r2SCAN+rVV10 run on α-cristobalite SiO2(101) with 4.9 single silanols per nm², band of the O-H stretch of hydrogen-bonded OH bonded to Si (2 modes per cell) at the reacting site before the step O-Hf(C5H5)(OH)2* + H2O → O-Hf(OH)3* + CpH (earlier: HfCp(NMe2)3 binds at O-H and loses NMe2 as HNMe2, then H2O replaces the grafted group's NMe2 with OH, releasing HNMe2 (twice)), 1.6 nm² cell finished: bond length averaged over the stretching bonds = 0.981 Å, bond-parallel Cartesian force constant k_∥ between the two bonded atoms = 40.0 eV/Å², d(H···O) = 1.78 Å